cobalt monotelluride (CoTe) (I4/m, No. 87) by r²SCAN => elastic constant C33 211.1 GPa, elastic constant C44 65.44 GPa, Poisson's ratio (Hill average) 0.321, longitudinal speed of sound in a polycrystal 4.318 km/s, transverse speed of sound in a polycrystal 2.217 km/s, elastic Debye temperature 276.2 K
Ir2Cu3Al3 (P3m1) by PET-OMAD-S (machine-learned potential) => energy of formation -0.34 eV per atom